MnAu (space group C2/m), -1.5% biaxial strain in the (100) plane; rSCAN; net magnetic moment μ 0.00 μB/atom